We ran ωB97X-D3(BJ) on the reactant complex of the gas-phase oxidative addition MoHCp(CO)2 + Si2H6 → MoH(SiH3)2Cp(CO)2 (in the singlet electronic state) and found that its H–Si Mayer BO (additional inter-reactant bond) is 0.24 and its sum of Hirshfeld atomic charges Σq over the fragment from reactant 1 is 0.15 e.